SiH3(NiPr2) adsorbed on hydroxylated α-Al2O3(0001), with 15.3 bridging OH per nm², coverage 0.73 per nm², intact by HSE06-D3//r2SCAN+rVV10 (remark: not checked against measurements) → adsorbate binding energy E_b (more negative = stronger binding) -0.74 eV
the gas-phase silylation ScCp3 + SiH4 → Sc(SiH3)Cp2 + CpH by PBE0-D3(BJ)//ωB97X-D3(BJ) (remark: not checked against measurements; the saddle lies below the separated products) → enthalpy of activation at 298 K (singlet pathway, from separated reactants) 74.8 kJ mol⁻¹
conversion of HF and Si(GeH₃)₃(SiH₂OH) to SiH₂F(OH) and SiH(GeH₃)₃ in an aqueous medium, un-ionized molecules at 1 M in pure water, without explicit solvation by ωB97M-V/C-PCM//B3LYP-D4 (remark: checked against only a few measurements) → Gibbs free energy of reaction at 25 °C -139.7 kJ mol⁻¹
V_S near the a-SiO₂/1L-MoS₂ interface, 1.5 Å from interface 1 in monolayer MoS₂ by HISS (remark: one site in one model; includes a wider rearrangement of the stack; a broken-symmetry spin state; the same calculation in HSE06 missed its lab check) → Fermi level at the 0/-1 charge-state crossover, relative to the monolayer MoS₂ VBM 1.18 eV
near-interfacial V_O in an amorphous Al₂O₃/InGa₃Zn₂O₈ bilayer, both layers amorphous, z = 2.6 Å into a-InGa₃Zn₂O₈ (z = 0 at interface 1), bonding neighbors: 1 Ga, 2 Zn by HISS (remark: one site in one model; shallow levels aren't counted; includes a wider rearrangement of the stack; a lower structure may be missing) → equilibrium charge state for E_F = E_VBM of a-InGa₃Zn₂O₈ 2 e, stable charge state at the CBM of amorphous InGa₃Zn₂O₈ 0.00 e
α-cristobalite SiO2(101) with 4.9 single silanols per nm², etch step (*CH2)(*O)2SiF + HF(g) + H2O(g) → (*CH2)(*O)SiF2 + *OH + H2O(g) (HF breaking the Si-O back bond, with H2O as the proton's relay; CH2 in place of one of the site's O neighbours), 1.63 nm² cell by HSE06-D3(BJ)//r2SCAN+rVV10 (remark: not checked against measurements) → combined adsorption energy E_ads of both molecules in the pre-reaction complex (negative if favourable) -1.26 eV, net energy change from isolated reactants to isolated products 0.27 eV, reaction energy from separated reactants to separated products at the most favorable site found -0.29 eV, energy change on forming the adsorbed products from the separated reactants -0.21 eV
the gas-phase reaction HfCl3(NHMe) → HfHCl3 + HN=CH2 by r2SCAN-D4//PBE0-D3(BJ) (remark: not checked against measurements) → ΔH_298K for the reaction 247.0 kJ mol⁻¹
isolated Cs⁰–Ir⁰ atom pair, b = 0 trajectory on the lowest electronic state found, as a function of relative translational energy by scalar-relativistic ωB97M-V (remark: not checked against measurements) → minimum internuclear distance at a collision energy of 300 eV 1.025 angstrom, minimum internuclear distance at a collision energy of 1000 eV 0.770 angstrom, minimum internuclear distance at a collision energy of 3000 eV 0.567 angstrom
gas-phase elimination of an atomic bromine anion from CFBr⁻ to leave CF by ωB97M-V//ωB97X-D3(BJ) (remark: not checked against measurements) → energy of dissociation at 0 K 0.68 eV
reaction Ru(cod)(CO)3* + O* → Ru(cod)(CO)2* + CO2* on Ru(0001), cod: 1,5-cyclooctadiene by harmonic transition-state theory on rev-vdW-DF2 (remark: this method missed its lab check on barriers; a ligand is bound by another atom than usual; only an estimate, as no saddle converged) → log10 of the forward reaction rate per site in s⁻¹ at unit coverages and 200 °C -7.0, log10 of the forward reaction rate per site in s⁻¹ at unit coverages and 300 °C -3.3, log10 of the forward reaction rate per site in s⁻¹ at unit coverages and 400 °C -0.8
Heusler YPd₂In by RPBE (remark: the lattice has imaginary phonons at 295 K in one or more functionals) → lattice parameter a 6.872 angstrom
amorphous indium gallium zinc oxide with an atomic ratio of In:Ga:Zn = 3:1:2, O atom (bonded to 3 In and 1 Zn; 2.78 Å from the defect) at interstitial H (charge -1; as H on metal; nearest metals In at 1.8 Å, Zn at 1.8 Å, In at 2.8 Å, Zn at 2.8 Å and Zn at 3.0 Å) by r²SCAN (remark: such values missed their lab check; a learned potential made the glass; usually not the lowest form at this charge; includes a lasting rearrangement of the glass) → oxygen-17 quadrupolar coupling C_Q 3.55 MHz, EFG asymmetry parameter η 0.43
O-site vacancy in 1:5 Ga:Zn amorphous oxide (cation atomic ratio), independent structural model 6 with 150 atoms by r2SCAN + transition-state theory (remark: a learned potential made the glass; not checked against measurements; corrected for the glass's own relaxation) → log₁₀(D / cm² s⁻¹) at 100 °C for E_F = E_CBM, including trapping at q = 0 -18.2, log₁₀(D / cm² s⁻¹) at 200 °C for E_F = E_CBM, including trapping at q = 0 -14.7, log₁₀(D / cm² s⁻¹) at 300 °C for E_F = E_CBM, including trapping at q = 0 -12.4, log₁₀(D / cm² s⁻¹) at 400 °C for E_F = E_CBM, including trapping at q = 0 -10.8
amorphous indium gallium zinc oxide with an atomic ratio of In:Ga:Zn = 1:3:6, O atom (bonded to 1 Ga and 3 Zn; 2.85 Å from the defect) at an O vacancy (charge 0; the missing O was bonded to 1 In, 2 Ga and 1 Zn; nearest metals Ga at 1.7 Å, Ga at 1.7 Å, Zn at 1.8 Å, In at 2.7 Å and Ga at 3.2 Å) by r²SCAN (remark: such values missed their lab check; a learned potential made the glass) → oxygen-17 quadrupolar coupling C_Q -2.84 MHz, EFG asymmetry parameter η 0.71
face-centered cubic Au, substitutional Al by GGA-PBEsol (remark: this method missed its lab check) → diagonal component of the isotropic elastic dipole tensor, P_11 = P_22 = P_33 (positive for lattice expansion) -2.2 eV
NH₃-assisted hydrolysis of the Si-Br bond of Si(SiH₃)₃-Br (cluster model of halogen-etched Si) in water, direct reaction in 1 M etchant without forming an adduct, 3 extra explicit solvent waters by ωB97M-V/C-PCM//B3LYP-D4 (remark: this method missed its lab check; rough, as its top isn't a saddle) → Gibbs free energy barrier at 25 °C (largest rise from the reactants or any preceding minimum) 32.5 kJ mol⁻¹, common logarithm of the transition-state theory (TST) rate per bond per second in 1 molar etchant at 25 °C 7.1